Computed values

## oxygen vacancy in amorphous indium–gallium–tin oxide (In:Ga:Sn atomic ratio 4:1:1), average over 3 sites, each O site surrounded by 2 In + 1 Sn
hybrid DFT (HSE06) results
remark: a learned potential made the glass; not checked against measurements; the RPA puts such levels lower in energy; leaves out sites that trap nothing; some of its traps are shallow in r2SCAN, and may ionise in a larger cell
transition level below conduction band (+2/0): -0.28 eV
transition level below conduction band (+2/0, after any downhill hop at each charge): -0.56 eV
transition level below conduction band (+2/0, with both charges kept at one site): -0.25 eV

## one adsorbed P atom on the bare (10-10) surface of AlN
HSE06//r2SCAN+rVV10 results
remark: the same calculation in r2SCAN+rVV10 missed its lab check on barriers; assumes that the spin changes freely along the path
hopping diffusion barrier in the easiest direction: 1.413 eV
hopping diffusion barrier in the second easiest direction: 2.257 eV

## Si(110) with one Si-H bond per outermost atom, of which 4.8 per nm² are converted to Si-F, recoil ejection of F from the surface, F atom 0.01 Å below the topmost atom, with 1 F-Si bond to the surface, recoil along the outward surface normal, 1.25 nm² cell, 0 K
DFT (r2SCAN) results
remark: this method missed its lab check on differences between elements' cohesive energies
frozen-atom removal energy (to take neutral F far away with every atom frozen): 5.77 eV

## cubic boron phosphide, substitutional Y on the B site (YB), neutral, Y relaxed off-center
r2SCAN + T-matrix results
remark: not checked against measurements
lowest resonant phonon-scattering frequency (sharp or broad, from the scattering phase shifts): 2.6 THz